First-principles data

NiPtHf2Ge2 [R3m, rhombohedral] was studied in MACE-MPA-0 (machine-learned potential), where its E_f equals -0.83 eV atom⁻¹.

Within DFT-PBEsol, Ag2SiS2Se [Imm2, orthorhombic] is found to have an E_f of -0.32 eV atom⁻¹.

Within DFT-PBEsol, Ga2Au2HfMg2 [R-3m, rhombohedral] is found to have an E_f of -0.46 eV atom⁻¹.

Within DFT-r2SCAN, Mg2KF5 [Immm, orthorhombic] is found to have an E_f of -3.58 eV atom⁻¹.

Within DFT-PBEsol, BaSiSb2O8 [C2/m, monoclinic] is found to have an E_f of -1.94 eV atom⁻¹.

Within PET-OMat-S (machine-learned potential), AuEu [Cmcm, orthorhombic] is found to have an E_f of -0.85 eV atom⁻¹.

SnGe2SiSe8 [P-4, tetragonal] was studied in DFT-r2SCAN, where its E_f equals -0.38 eV atom⁻¹.

Within DFT-r2SCAN, SnTi4SiC2 [P-6m2, hexagonal] is found to have an E_f of -0.86 eV atom⁻¹.

Within DFT-PBEsol, TaVNi12Ga2 [I4/mmm] is found to have an E_f of -0.36 eV atom⁻¹.

Within DFT-r2SCAN, Al4Au3La2Ge [P-4m2, tetragonal] is found to have an E_f of -0.79 eV atom⁻¹.

Zn3Mg3S2Se4 [Cm, monoclinic] was studied in DFT-HSE06, where its E_f equals -1.17 eV atom⁻¹.

CdSiO3 [R-3c, rhombohedral] was studied in RPA@r2SCAN (remark: doubtful: it includes the strain energy of another functional's geometry), where its E_f equals -2.15 eV atom⁻¹. Experimentally, CdSiO3 (phase not stated) has a formation enthalpy of -1189 kJ/mol (298 K).

Within DFT (LDA), Zr2GeBiTe2 [P-4m2, tetragonal] is found to have an E_f of -0.72 eV atom⁻¹.

CdHgSeTe [P3m1] was studied in PBEsol+D3(BJ) (remark: doubtful: it includes the strain energy of another functional's geometry), where its E_f equals -0.21 eV atom⁻¹.

Within DFT (LDA), C6H2F2N2O [P212121, orthorhombic] (remark: doubtful: it includes the strain energy of another functional's geometry) is found to have an E_f of -0.26 eV atom⁻¹.

Within RPA@r2SCAN, Ni3Pt2Y3 [P-62m, hexagonal] is found to have an E_f of -0.72 eV atom⁻¹.

Within DFT-PBEsol, V2ZnO4 [I41/amd, tetragonal] is found to have an E_f of -2.13 eV atom⁻¹.

Within rev-vdW-DF2, TaCoTe5 [Cmcm] (remark: doubtful: it includes the strain energy of another functional's geometry) is found to have an E_f of -0.24 eV atom⁻¹.

C4H6N4O3Te2 [P-1, triclinic] was studied in r2SCAN+D4, where its E_f equals -0.11 eV atom⁻¹.

Within rVV10, C2H6Cl2SO [P21, monoclinic] is found to have an E_f of -0.33 eV atom⁻¹.

Within DFT-PBEsol, RuLa2LiO6 [C2/m, monoclinic] is found to have an E_f of -2.52 eV atom⁻¹.

Within vdW-DF-cx, W3Se4 [P63/m] is found to have an E_f of -0.04 eV atom⁻¹.

Within mBEEF, LaTaN2O [Fmmm] (remark: doubtful: it includes the strain energy of another functional's geometry) is found to have an E_f of -2.10 eV atom⁻¹.

CH3BCl5NSi [P21/m, monoclinic] was studied in HSE06+D3(BJ) (remark: doubtful: it includes the strain energy of another functional's geometry), where its E_f equals -0.90 eV atom⁻¹.